Calculated properties

## orthorhombic HfCoNiSi2 (#66), +1.2% (001) biaxial strain
PBEsol results
electronic density of states near the Fermi level (within about 0.2 eV): 0.594 states/eV per atom
total energy per atom referenced to zero strain: 4.488 meV/atom
mean biaxial stress (tension positive): 4.645 GPa

## trigonal Ni2CuAl3 (#156), same cell size and shape as Ni2AgAl3
r2SCAN results
electronic density of states near the Fermi level (within about 0.2 eV): 0.457 states/eV per atom
VRH shear modulus G: 44.25 GPa
Hill Young's modulus EH: 114.8 GPa
elastic modulus C11: 148.1 GPa
elastic modulus C12: 79.48 GPa
elastic modulus C13: 45.68 GPa

## Co2AuSn4 (R-3m), at 2.5 GPa
LDA results
electronic density of states near the Fermi level (within about 0.2 eV): 0.506 states/eV per atom

## orthorhombic LuNiIn2 (#63), -1.2% (001) biaxial strain
PBEsol results
electronic density of states near the Fermi level (within about 0.2 eV): 0.433 states/eV per atom
total energy per atom referenced to zero strain: 2.045 meV/atom
mean biaxial stress (tension positive): -1.367 GPa

## monoclinic TiVPd4 (#12)
HLE17 results
electronic density of states near the Fermi level (within about 0.2 eV): 0.983 states/eV per atom

## orthorhombic AlBiS (#36), -3% (001) biaxial strain
r2SCAN results
electronic density of states near the Fermi level (within about 0.2 eV): 0.126 states/eV per atom
mean biaxial stress (tension positive): -3.161 GPa

## NbS2, two-dimensional crystal, +2% in-plane uniaxial strain perpendicular to the shortest lattice vector, other dimensions fixed
GFN1-xTB (tight binding) results
electronic density of states near the Fermi level (within about 0.2 eV): 1.219 states/eV per atom
total energy per atom referenced to zero strain: 1.991 meV/atom
uniaxial membrane stress (negative in compression): 0.827 N/m

## MgSc2Ge2 (P4/mbm)
PBEsol results
electronic density of states near the Fermi level (within about 0.2 eV): 0.347 states/eV per atom

## orthorhombic Sr2PdAuIn4 (#38)
HISS results
electronic density of states near the Fermi level (within about 0.2 eV): 0.315 states/eV per atom

## orthorhombic MnFe2 (#69), +1.6% (001) biaxial strain
LDA (VWN) results
electronic density of states near the Fermi level (within about 0.2 eV): 1.317 states/eV per atom
mean Fermi velocity ⟨vF⟩: 2.839 10⁵ m/s
degree of spin polarisation around EF: 44.00 %
largest on-site spin moment: 2.053 μB

## orthorhombic Ti2AuAg (#25)
SCAN+rVV10 results
electronic density of states near the Fermi level (within about 0.2 eV): 0.783 states/eV per atom
mean Fermi velocity ⟨vF⟩: 3.360 10⁵ m/s
degree of spin polarisation around EF: 10.36 %
largest on-site spin moment: 0.887 μB

## orthorhombic Rh3CuAl4 (#47)
MS-PBEl results
electronic density of states near the Fermi level (within about 0.2 eV): 0.397 states/eV per atom